Simulation summary

Task: estimate the r²SCAN result for RuCuAl2 (P4/mmm).
Answer: atomic volume 13.0 Å³/atom